First-principles data

* Ru2Ir (space group Immm), (100) face, 9.5 Å thick film: RPBE (remark: doubtful: it includes the strain energy of another functional's geometry) surface energy 2.93 J m⁻²
* SnGeO4 (space group Cmmm), (100) face, 6.5 Å thick film: PET-MAD-S 1.6+D3(BJ) (machine-learned potential) surface energy 1.31 J m⁻²
* Hf2ZrCN2 (space group P-3m1), (10-10) surface, 5.6 Å film: PBE surface energy 2.69 J m⁻²
* GeSiO4 (space group P2_1), (001) face, 21.1 Å thick film: LDA (remark: doubtful: it includes the strain energy of another functional's geometry) surface energy 1.76 J m⁻²
* face-centered cubic iridium, (001) face, 7.7 Å thick film: AM05 (remark: doubtful: it includes the strain energy of another functional's geometry) surface energy 3.33 J m⁻²
* TiGe2O6 (space group C2), (001) face, 5.9 Å thick film: MACE-MPA-0+D3(BJ) (machine-learned potential) surface energy 1.62 J m⁻²
* TiSiC2 (space group P6_3mc), (11-20) face, 4.8 Å thick film: PBE surface energy 1.95 J m⁻²
* Al5GaN6 (space group P31m), (10-10) face, 14.1 Å thick film: SevenNet-l3i5 (machine-learned potential) surface energy 2.22 J m⁻²